First-principles data

PET-OMAD-S (machine-learned potential) gives Ba4TeSe3 (space group Im-3m) a bulk elastic modulus of 39 GPa.